Formula & Symmetry & Functional & Result \\
\hline
Br$_{4}$Ge$_{5}$Te$_{3}$ & Imm2 & optB86b-vdW & energy of formation -0.29 eV/atom \\
LiNiSiZn & F$\bar{4}$3m & r²SCAN & energy of formation -0.24 eV/atom \\
HSrZn & Pnma & r²SCAN+rVV10 & width of the hyperbolic range of photon energy 0.95 eV; chroma C* 6; lightness L* 68; redness a* 6; yellowness b* 1; least plasma energy over polarisations 0.97 eV \\
BRbSe$_{3}$ & P2$_{1}$/c & r²SCAN+rVV10 & change of the mean refractive index with pressure 60.31 10⁻³ per GPa; largest stress-optic coefficient 38.97 per TPa; largest acousto-optic figure of merit for longitudinal sound 99.7 10⁻¹⁵ s³/kg; largest Brillouin figure n⁷p²/ρv 1817.5 10⁻⁹ m² s/kg \\
AsLiSbY & P4/nmm & r²SCAN & resistivity at 300 K of a square wire 8 nm wide in r2SCAN 56.0 μΩ cm \\
CaO$_{3}$Sn & Pnma & HSE & calculated least direct gap 4.29 eV \\
Ba$_{4}$CdSn$_{6}$ & P$\bar{6}$m2 & r²SCAN+rVV10, from the Fermi surface & mean plasma frequency 1.67 eV \\
MgNa$_{2}$SnTe$_{4}$ & Pmn2$_{1}$ & r²SCAN+rVV10 & net moment 0.00 μB/atom \\